First-principles data

According to HSE, the (110) surface of WNi3Zn2 [P4/mmm] (11.3 Å film) has a work function of 4.43 eV.